Relaxed structures from a DFT study of W on Al's site in Al4Sb3As (P-43m)

They can include metastable forms and reference structures, such as a clean host or a free molecule. Learned potentials proposed many of the starting structures, and made any amorphous part.

A periodic cell (Al23As6Sb18W, charge -1, net moment 2 μB), relaxed in DD-RSH-CAM with forces of up to 0.18 eV/Å left:
48
Lattice="-6.0351 -6.0351 6.0351 -6.0351 6.0351 6.0351 -6.0351 0 -12.0703" pbc="T T T"
Sb -9.051 0.011 -9.035
Al -7.431 1.489 -7.522
Al -10.597 4.55 -7.486
Al -10.585 -1.448 -7.425
As -6.015 0.024 -6.058
As -12.066 0.013 -6.019
Sb -9.009 3.019 -6.027
Sb -9.046 -3.017 -5.928
W -10.769 -4.745 -4.809
Al -7.451 -1.408 -4.592
Al -10.6 1.463 -4.582
Al -4.582 1.466 -4.611
Al -13.461 -1.462 -4.527
Sb -11.924 -3.075 -3.08
Sb -6.037 -3.004 -3.01
Sb -15.067 0.002 -2.991
Sb -9.043 0.006 -3.007
Sb -3.039 0.002 -3.046
Sb -12.052 3.017 -2.993
Al -10.576 4.648 -1.49
Al -4.575 -1.458 -1.445
Al -10.636 -1.443 -1.443
Al -13.523 1.478 -1.398
Al -7.473 1.46 -1.448
Sb -9.034 -2.997 0
As -12.064 0.013 0.022
As -6.028 -0.008 -0.004
Sb -9.057 3.03 -0.013
Al -4.575 1.436 1.438
Al -7.469 -1.453 1.465
Al -13.537 -1.398 1.498
Al -10.618 1.466 1.456
Al -7.482 4.574 1.453
Sb -12.059 -3.012 3.014
Sb -6.01 -3.001 3.047
Sb -9.046 0.005 3.024
Sb -15.13 0.149 2.955
Sb -6.02 2.997 3.006
Al -7.54 -4.552 4.555
Al -10.618 -1.448 4.6
Al -13.519 1.445 4.593
Al -7.473 1.452 4.6
As -6.234 5.883 5.897
As -12.078 -0.006 6.049
Sb -9.041 -2.988 6.065
Sb -9.086 2.974 6.054
Al -10.635 1.419 7.516
Al -7.537 4.524 7.524

A periodic cell (Al23As6Sb18W, charge -1, net moment 4 μB), relaxed in DD-RSH-CAM:
48
Lattice="-6.0351 -6.0351 6.0351 -6.0351 6.0351 6.0351 -6.0351 0 -12.0703" pbc="T T T"
Sb -9.047 0.006 -9.037
Al -7.473 1.504 -7.498
Al -10.573 -1.469 -7.431
As -6.029 0.041 -6.057
Sb -8.998 -3.027 -5.96
As -12.06 -0.012 -6.017
Sb -9.052 3.035 -6.018
W -10.74 -4.733 -4.752
Al -7.452 -1.41 -4.599
Al -10.612 1.464 -4.584
Al -4.585 1.468 -4.609
Al -13.48 -1.467 -4.528
Sb -11.993 -3.032 -2.991
Sb -6.033 -3 -3.014
Sb -15.069 0.007 -2.989
Sb -9.043 0.006 -3.015
Sb -3.039 -0.001 -3.05
Sb -12.053 3.033 -3.022
Al -7.48 1.461 -1.453
Al -10.608 4.651 -1.492
Al -4.572 -1.461 -1.45
Al -10.625 -1.424 -1.431
Al -13.509 1.492 -1.425
Sb -9.033 -2.992 0.006
As -12.063 0.029 0.016
As -6.031 -0.011 -0.016
Sb -9.071 3.034 -0.024
Al -4.577 1.421 1.431
Al -7.49 4.563 1.449
Al -13.538 -1.398 1.466
Al -7.465 -1.446 1.469
Al -10.616 1.467 1.459
Sb -12.07 -3.003 3.007
Sb -6.016 -3.01 3.048
Sb -9.046 0.007 3.029
Sb -15.067 0.11 3.015
Sb -6.027 2.977 2.985
Al -7.527 -4.585 4.555
Al -10.614 -1.454 4.597
Al -7.467 1.445 4.604
Al -13.489 1.462 4.617
Al -4.585 4.556 4.556
As -6.193 5.871 5.887
Sb -9.037 -3.007 6.057
As -12.069 -0.016 6.059
Sb -9.086 2.971 6.051
Al -10.632 1.419 7.517
Al -7.534 4.547 7.493
